Calculated properties

Within PET-OMat-S (machine-learned potential), VCo2Ga3 (P4/mmm) is found to have a bulk modulus of 157 GPa. Li substituting for Co (site 1 of 2) in Co3Se4O10Cl2 (C2/m) (1 in 6) was studied in r2SCAN, where its net magnetic moment of the simulation cell (spin only) equals 16 Bohr magnetons and its largest atomic spin magnetic moment equals 2.741 Bohr magnetons. Within r2SCAN+SOC, gold incorporated on the magnesium sublattice (14-fold site) in Ba4Mg3Ag (P4/mmm, tetragonal) (1 of 12 replaced) (remark: doubtful: it includes the strain energy of another functional's geometry) is found to have an energy of substitution of -1.13 eV. Within HISS, oxygen incorporated on the phosphorus sublattice in SrPdP (I4_1md, tetragonal) (1 of 10 replaced) is found to have a density of states within about 0.4 eV of the Fermi energy of 0.293 states/eV per atom. Within r2SCAN+rVV10, a two-dimensional (2D) nanosheet of MnSn2O2Cl2 (C2/m, monoclinic) (1L) (remark: not the ground state) is found to have a cleavage energy of 0.29 J/m2. Within HSE06, Ca3PBrCl2 (P4/mmm, tetragonal) is found to have a bulk modulus of 41 GPa. A neutral Fe vacancy (next to 6 Fe and 2 Pt) in Fe7Pt (Im-3m) (32-atom cell, Pt-rich) was studied in GAM (remark: doubtful: it includes the strain energy of another functional's geometry), where its defect formation energy equals 2.51 eV. Within PBEsol, germanium incorporated on the tungsten sublattice in D019 WIr3 (1 of 6 replaced) is found to have an energy of substitution of 1.14 eV. Within r2SCAN+D3(BJ), phosphorus incorporated on the sulfur sublattice (site 3 of 3) in Sn4S3Se3Te2 (Pm, monoclinic) (1 of 6 replaced) is found to have an energy of substitution of 1.37 eV. Within r2SCAN, sulfur incorporated on the nitrogen sublattice in Fe6Ga2N (P4/mmm, tetragonal) (1 of 4 replaced) is found to have a density of states within about 0.4 eV of the Fermi energy of 0.564 states/eV per atom, a spin polarization P close to the Fermi level of -51.98 %, a net magnetic moment of the simulation cell (spin only) of 59.97 Bohr magnetons and a largest atomic spin magnetic moment of 2.788 Bohr magnetons. Within r2SCAN, neutral oxygen in an interstitial position in SnSi5C6 (Pmm2, orthorhombic) (48-atom host supercell, chemical potentials taken from the elemental phases) is found to have a defect formation energy of 0.07 eV. A (110) thin film of Ni3InAl2 (~8 Å thick, indexed on the ordered crystal's axes) was studied in r2SCAN, where its vacuum work function equals 4.67 eV. The (0 1 0) face of HgSn3SbAs (P2_1/m, monoclinic) (8.2 Å thick) was studied in HISS, where its vacuum work function equals 4.34 eV. CsRbAu2O2 (Immm, orthorhombic) was studied in optB88-vdW (remark: doubtful), where its conduction-band effective mass equals 0.47 m₀. A sheet of Hf3ZrSeTe7 (Cm) (1 layer) was studied in rVV10, where its cleavage energy equals 0.41 J/m2. ScAuIn (P6_3/mmc, hexagonal) was studied in SOGGA, where its density of states within about 0.2 eV of the Fermi energy equals 0.496 states/eV per atom.